DFT results

Compound; Space group; Functional; Result
monoclinic Y4Pt5Zn; C2/m, monoclinic; DFT (r2SCAN); "shear elastic modulus 37.4 GPa; Young's modulus 102 GPa; Poisson's ratio 0.36; mass per unit volume 11.4 g/cm3; bulk modulus −V(∂P/∂V) 119 GPa; elastic anisotropy index Aᵁ 0.50"
tetragonal MgGaSn2; P4/mmm, tetragonal; DFT (r2SCAN); "⟨q_Bader⟩(Mg) 1.45 e; ⟨q_Bader⟩(Ga) 0.05 e; ⟨q_Bader⟩(Sn) -0.75 e"
orthorhombic Ca2Pd4Sn3; Cmce, orthorhombic; DFT (r2SCAN); E_form -0.74 eV atom⁻¹
tetragonal Tb2CoGa8; P4/mmm, tetragonal; DFT (r2SCAN); "ε″ (interband, 3 eV) 19; ε″ (interband, 5 eV) 7.1"
orthorhombic Rh2SnAs; Pmn2_1, orthorhombic; DFT (r2SCAN); "mean Bader atomic volume of rhodium 17.0 Å³; mean Bader atomic volume of tin 17.1 Å³; mean Bader atomic volume of arsenic 16.5 Å³"
tetragonal La2FeAuN; P4/mmm, tetragonal; DFT (r2SCAN); "occupation n_5d per La atom 2.1; band center ε_5d − E_F of occupied La states -2.42 eV; occupation n_4f per La atom 0.2; band center ε_4f − E_F of occupied La states -2.27 eV; occupation n_3d per Fe atom 6.5; band center ε_3d − E_F of occupied Fe states -2.70 eV"
rhombohedral Ca3Pt8Au; R3m, rhombohedral; DFT (r2SCAN); "plasma energy 4.17 eV; r.m.s. Fermi speed 4.34 ×10⁵ m/s; resistivity–mean free path product (ρλ) 14.1 ×10⁻¹⁶ Ω m²; lowest plasma frequency ω_p 4.02 eV; max. plasma freq. 4.24 eV; resistivity scaling figure of merit ρλ for the best axis 14.0 ×10⁻¹⁶ Ω m²"
orthorhombic Au4InSnBi2; Imma, orthorhombic; DFT (r2SCAN); "mean Bader atomic volume of gold 25.9 Å³; mean Bader atomic volume of indium 19.1 Å³; mean Bader atomic volume of tin 20.3 Å³; mean Bader atomic volume of bismuth 25.1 Å³"